BHF* dissociation to BH* + F* at the (100) surface of iridium; rev-vdW-DF2 (remark: this method missed its lab check); activation barrier relative to the adsorbed reactant 0.72 eV
reaction Ru(Me-amd)2(CO)2* → Ru(Me-amd)(CO)2* + Me-amd* on Ru(0001), Me-amd: N,N'-dimethylacetamidinate; RPBE//rev-vdW-DF2 (remark: DFT didn't follow the whole path; the top lies below the separated reactants or products); activation barrier relative to the adsorbed reactant -0.04 eV; transition-state energy relative to the gas-phase reactant -0.83 eV
the reaction MoH2Cp2* → MoHCp2* + H* on Mo(110) precovered with 6.8 O per nm², 1.75 nm² cell; optB88-vdW//rev-vdW-DF2 (remark: the same calculation in rev-vdW-DF2 missed its lab check on clean surfaces' barriers; an adsorbate's ring lies on the surface, and has nearly left its metal); activation barrier relative to the adsorbed reactant 0.14 eV
surface reaction CH3NH* → CH3* + NH* on θ-phase CuAl2(101) (Al/Cu termination); r2SCAN+rVV10//rev-vdW-DF2 (remark: the same calculation in rev-vdW-DF2 missed its lab check); activation barrier relative to the adsorbed reactant 2.23 eV
cleavage of hydrogen from surface-bound CHC, with C2 and H both staying adsorbed, on NiAl(100) terminated by aluminum; rev-vdW-DF2 (remark: this method missed its lab check); activation barrier relative to the adsorbed reactant 1.21 eV
dissociation of adsorbed Ti(C6H6)2 into adsorbed Ti(C6H6) and C6H6 on Si/Ti-terminated C54-TiSi2(131) (axis setting a < b < c); rev-vdW-DF2 (remark: this method missed its lab check; the saddle is mainly another motion than the bond's breaking); activation barrier relative to the adsorbed reactant 0.56 eV; transition-state energy relative to the gas-phase reactant -0.86 eV
reaction Ru(dmbd)(CO)3* → Ru(CH3C(CH2)C(CH2)CH2)(CO)3* + H* on Al-terminated RuAl(100) precovered with 4.3 C2H5 per nm², 1.61 nm² cell, dmbd: 2,3-dimethylbutadiene; rev-vdW-DF2 (remark: this method missed its lab check on clean surfaces' barriers); activation barrier relative to the adsorbed reactant 1.81 eV; transition-state energy relative to the gas-phase reactant 1.25 eV
Rh(C2H4)2* dissociation into Rh(C2H4)* and C2H4* on Rh(100); rev-vdW-DF2 (remark: this method missed its lab check); activation barrier relative to the adsorbed reactant 0.25 eV
the reaction SiH2Cl2* → SiH2Cl* + Cl* on Ni/Si-terminated NiSi(111) precovered with 1.7 CH2CHCH2 per nm², 1.16 nm² cell; RPBE//rev-vdW-DF2 (remark: the saddle is mainly another motion than the bond's breaking; the reactant is unbound in this method, so this means little); activation barrier relative to the adsorbed reactant 0.38 eV
Cl loss from WCl6* to give WCl5* and Cl* on the Si-terminated (112) facet of tetragonal-phase WSi2 already carrying 18.5 W adatoms per nm², surface cell area 1.24 nm²; rev-vdW-DF2 (remark: this method missed its lab check on clean surfaces' barriers; an adsorbed state may be short-lived; it may split as it lands; the layer is metastable; only an estimate, as no saddle converged); activation barrier relative to the adsorbed reactant 0.03 eV; transition-state energy relative to the separately adsorbed products 4.83 eV
reaction Co(tmeda)Cl2* → Co(CH3N(CH2)CH2CH2N(CH3)CH3)Cl2* + H* on Si-terminated CoSi2(111) precovered with 6.1 Co per nm², 1.49 nm² cell, tmeda: tetramethylethylenediamine; optB88-vdW//rev-vdW-DF2 (remark: the same calculation in rev-vdW-DF2 missed its lab check on clean surfaces' barriers; an adsorbed state may be short-lived; the barrier may be too high, as the path starts above the reactants' lowest state); activation barrier relative to the adsorbed reactant 1.00 eV
the reaction SiH3Br* → SiH2Br* + H* on Mo/Si-terminated tetragonal MoSi2(110); rev-vdW-DF2 (remark: this method missed its lab check; it probably has a faster way to split; the saddle is mainly another motion than the bond's breaking; further bonds break past the saddle); activation barrier relative to the adsorbed reactant 0.51 eV; transition-state energy relative to the gas-phase reactant -1.28 eV
surface reaction HCHO* → CH2* + O* on aluminum-terminated D023-ZrAl3(110); r2SCAN+rVV10//rev-vdW-DF2 (remark: the same calculation in rev-vdW-DF2 missed its lab check); activation barrier relative to the adsorbed reactant 0.61 eV; transition-state energy relative to the gas-phase reactant -1.34 eV
surface reaction Ta(NH2)I4* → TaI4* + NH2* on the N termination of ε-phase TaN(10-11); optB88-vdW//rev-vdW-DF2 (remark: the same calculation in rev-vdW-DF2 missed its lab check; the barrier may be far too high, as the path may not begin at the reactant's lowest pose; only an estimate, as no saddle converged); activation barrier relative to the adsorbed reactant 1.02 eV
H transfer to the surface (Si3H8* → SiH3SiH2SiH2* + H*) on the Si-terminated TaSi2(10-12) slab with a preadsorbed Cl layer of 9.2 atoms nm⁻², surface cell area 1.53 nm²; r2SCAN+rVV10//rev-vdW-DF2 (remark: the same calculation in rev-vdW-DF2 missed its lab check on clean surfaces' barriers; the surface itself rearranges; an adsorbed state may be short-lived; it may split as it lands; the layer has a lower arrangement that the search missed; the layer rearranges into a higher form than its reference, and a lower one may exist; may include a further rebuilding of the surface; the layer is metastable; getting through the layer probably has a higher barrier); activation barrier relative to the adsorbed reactant 1.08 eV
reaction Al(Me-amd)(C2H5)* → Al(Me-amd)* + C2H5* on Al/Cu-terminated η2-CuAl(001) (axes b < c < a), Me-amd: N,N'-dimethylacetamidinate; optB88-vdW//rev-vdW-DF2 (remark: the same calculation in rev-vdW-DF2 missed its lab check; a much lower path may exist); activation barrier relative to the adsorbed reactant 1.75 eV